Simulation summary

[DFT-PBEsol] hexagonal GaP(11-20) surface, 7.7 Å thick film: electron affinity = 3.89 eV; vs measured: GaP (cubic, F-43m): electron affinity = 4 eV
[DFT-PBE] Ag3Cd(0001) surface [P6_3/mmc], 4.8 Å thick film (remark: doubtful: it includes the strain energy of another functional's geometry): E_surf = 0.58 J/m2